Computed values

hexagonal CsCdP in P6₃/mmc, #194 by DFT-PBEsol → C13 9.72 GPa, C33 43.56 GPa, C44 13.49 GPa, Poisson's ratio (Hill) 0.241, isotropic aggregate VP 3.473 km s⁻¹, shear sound speed (polycrystalline) 2.027 km s⁻¹